DFT results

## tetragonal Ca2GeSiN4 (space group I-4, #82)
LDA+SOC results
remark: doubtful: it includes the strain energy of another functional's geometry
heat of formation: -1.28 eV per atom